Relaxed structures from a DFT study of a free-standing (110) film of 10 cation layers cut from zinc blende (F-43m) AlN; indexed on a 4.4 × 4.4 × 4.4 Å cell, 2×2 cell, with 5 H2O taken up on each face per 54 Å² cell

They can include metastable forms, forms that only their symmetry keeps from distorting, and reference structures, such as a clean host or a free molecule. Many lattices were held, and may come from another functional. Learned potentials proposed many of the starting structures, and made any amorphous part.

A film (40 Al, 20 H, 40 N and 10 O atoms), relaxed in r2SCAN+rVV10:
110
Lattice="6.1694 0 0 0 8.7248 0 0 0 33.3" pbc="T T F"
H 5.446 8.252 7.001
H 0.908 8.339 7.26
H 2.344 5.141 7.488
H 2.807 1.392 7.617
H 0.068 6.911 7.597
N 0.032 7.94 7.6
H 5.107 5.027 7.786
O 6.016 5.104 8.132
N 3.139 5.244 8.109
H 3.469 6.199 8.056
O 2.255 0.85 8.186
O 4.761 1.045 8.803
H 4.779 2.011 8.81
H 1.543 2.698 8.961
H 1.646 7.06 9.047
Al 6.033 8.635 9.526
Al 3.153 0.132 9.59
Al 3.077 4.394 9.724
Al 6.144 4.386 9.71
N 1.524 3.322 9.778
N 1.554 7.707 9.836
O 4.612 3.42 9.931
O 4.527 7.621 9.888
N 0 1.06 11.188
N 3.09 1.118 11.228
N 6.16 5.471 11.239
Al 1.527 2.135 11.265
Al 4.641 2.149 11.264
N 3.066 5.448 11.268
Al 4.597 6.532 11.282
Al 1.54 6.557 11.293
Al 3.082 0.01 12.772
Al 6.166 0.001 12.765
N 1.53 3.264 12.788
N 4.629 3.264 12.797
Al 3.078 4.344 12.802
Al 6.164 4.361 12.793
N 1.541 7.643 12.817
N 4.62 7.635 12.802
N 3.08 1.093 14.327
N 6.163 1.086 14.324
Al 1.534 2.177 14.336
Al 4.625 2.178 14.34
N 3.08 5.447 14.338
N 6.166 5.454 14.333
Al 1.54 6.546 14.346
Al 4.621 6.545 14.34
Al 3.08 0.002 15.871
Al 6.164 -0.001 15.871
N 1.537 3.269 15.88
N 4.623 3.271 15.881
Al 3.079 4.358 15.882
Al 6.165 4.361 15.877
N 1.538 7.635 15.885
N 4.621 7.633 15.88
N 3.081 1.091 17.413
N 6.164 1.089 17.416
Al 1.537 2.179 17.426
Al 4.623 2.182 17.426
N 3.079 5.45 17.424
N 6.166 5.451 17.419
Al 1.538 6.543 17.425
Al 4.623 6.54 17.419
Al 3.083 0.003 18.954
Al 6.164 0.001 18.958
N 1.537 3.266 18.975
N 4.623 3.272 18.971
Al 3.078 4.357 18.966
Al 6.168 4.358 18.96
N 1.539 7.635 18.968
N 4.623 7.629 18.963
N 3.085 1.1 20.483
N 6.164 1.091 20.497
Al 1.54 2.182 20.536
Al 4.626 2.19 20.527
N 0.003 5.444 20.503
N 3.073 5.444 20.513
Al 1.538 6.542 20.508
Al 4.622 6.526 20.498
Al 3.084 0.013 22.007
Al 0.015 4.329 22.036
Al 3.071 4.316 22.036
N 4.61 7.629 22.033
Al 6.14 8.713 22.017
N 1.544 3.241 22.112
N 4.633 3.298 22.072
N 1.535 7.652 22.061
O 6.071 1.077 23.411
O 6.156 5.6 23.37
N 3.098 1.162 23.464
N 3.069 5.503 23.523
Al 1.519 6.567 23.591
Al 4.621 6.575 23.577
Al 4.697 2.313 23.711
Al 1.407 2.09 23.774
H 3.19 0.516 24.254
H 3.087 4.879 24.34
O 0.136 3.225 24.497
H 0.154 4.192 24.49
O 3.799 3.029 25.115
O 1.391 7.284 25.169
N 4.684 7.425 25.191
H 5.014 8.381 25.243
H 0.482 7.208 25.515
H 1.612 0.366 25.704
N 1.576 1.396 25.7
H 4.351 3.571 25.684
H 3.89 7.322 25.813
H 2.451 1.794 26.041
H 0.82 1.708 26.299

A film (40 Al, 20 H, 40 N and 10 O atoms), relaxed in r2SCAN+rVV10:
110
Lattice="6.1694 0 0 0 8.7248 0 0 0 35" pbc="T T F"
H 1.325 0.86 7.001
H 1.309 8.042 7.535
N 1.305 0.285 7.834
H 2.162 0.459 8.368
H 0.269 0.744 9.146
H 0.827 5.372 9.405
H 3.852 5.646 9.522
H 4.187 0.965 9.637
O 3.253 0.868 9.906
O 0.009 5.383 9.916
O 3.01 5.382 9.912
O 5.986 1.002 9.997
H 1.543 2.739 10.633
H 4.678 2.756 10.644
H 1.566 7.082 10.652
Al 3.125 0.001 11.395
Al 6.145 0.011 11.398
Al 0.015 4.423 11.36
Al 3.096 4.419 11.355
N 1.557 3.344 11.464
N 4.642 3.361 11.473
N 1.549 7.703 11.471
O 4.638 7.751 11.64
N 0.004 1.104 12.946
N 3.088 1.102 12.94
N 0.002 5.482 12.936
N 3.094 5.48 12.935
Al 1.547 2.183 12.951
Al 4.631 2.189 12.955
Al 1.548 6.55 12.97
Al 4.633 6.553 12.978
Al 0.002 0.018 14.494
Al 3.09 0.019 14.492
N 1.546 3.292 14.485
N 4.63 3.29 14.491
Al 0.002 4.38 14.483
Al 3.089 4.38 14.484
N 4.63 7.648 14.513
N 1.546 7.652 14.497
N 0.003 1.111 16.035
N 3.087 1.112 16.033
Al 1.545 2.203 16.034
Al 4.629 2.202 16.036
N 0.003 5.468 16.032
N 3.087 5.468 16.033
Al 1.545 6.561 16.039
Al 4.63 6.559 16.045
Al 0.001 0.02 17.578
Al 3.087 0.02 17.575
N 1.544 3.289 17.581
N 4.629 3.291 17.581
Al 0.002 4.379 17.577
Al 3.085 4.379 17.578
N 1.544 7.652 17.58
N 4.629 7.652 17.583
N 0 1.109 19.12
N 3.086 1.11 19.115
Al 1.543 2.199 19.127
Al 4.628 2.201 19.126
N 0.002 5.469 19.12
N 3.085 5.468 19.123
Al 1.544 6.561 19.123
Al 4.628 6.559 19.122
Al 0 0.019 20.659
Al 3.088 0.021 20.655
N 1.542 3.284 20.676
N 4.628 3.29 20.672
Al 0.003 4.375 20.661
Al 3.082 4.375 20.665
N 4.628 7.646 20.665
N 1.544 7.653 20.667
N 3.089 1.117 22.184
N 6.168 1.108 22.199
Al 1.544 2.199 22.237
Al 4.63 2.207 22.228
N 0.007 5.461 22.203
N 3.076 5.461 22.213
Al 4.625 6.543 22.199
Al 1.542 6.56 22.207
Al 3.086 0.03 23.708
Al 6.143 0.005 23.718
Al 0.018 4.346 23.735
Al 3.074 4.333 23.736
N 4.613 7.646 23.734
N 1.547 3.258 23.813
N 4.636 3.315 23.772
N 1.537 7.669 23.761
O 6.074 1.094 25.112
O 6.159 5.616 25.07
N 3.1 1.179 25.165
N 3.072 5.52 25.223
Al 1.522 6.583 25.289
Al 4.625 6.591 25.278
Al 4.699 2.33 25.411
Al 1.409 2.108 25.475
H 3.191 0.533 25.955
H 3.09 4.895 26.039
O 0.137 3.242 26.198
H 0.154 4.208 26.19
O 3.799 3.048 26.814
O 1.396 7.304 26.866
N 4.689 7.441 26.892
H 5.018 8.397 26.943
H 0.488 7.226 27.214
H 1.614 0.385 27.405
N 1.577 1.414 27.401
H 4.35 3.59 27.383
H 3.894 7.339 27.513
H 2.453 1.813 27.742
H 0.821 1.726 27.999
